1. LaPtGe2 in Cmcm, (001) surface, 6.6 Å film: rev-vdW-DF2 work function 3.86 eV